First-principles data

At the r2SCAN meta-GGA level, MgZn3Se4 in No. 215 shows an electron effective mass of 0.15 m_e.

According to PBEsol+D3(BJ), Ge2N2O in Cmc21 has a calculated smallest direct gap of 2.986 eV.

According to PET-OMat-S (machine-learned potential), CaHfSb in No. 129 has a formation energy of -0.66 eV/atom.

According to DFT (PBEsol), Ba2ZnAl7 in P-4m2 has a lowest optical phonon at the zone centre (negative if imaginary) of 57.09 cm⁻¹, a resistivity from phonons at 300 K (in the basal plane) of 20.06 μΩ cm, a resistivity from phonons at 300 K (along c) of 79.41 μΩ cm, an electron-phonon coupling constant λ of 0.304 and an electrons' mean free path at 300 K of 10.17 nm.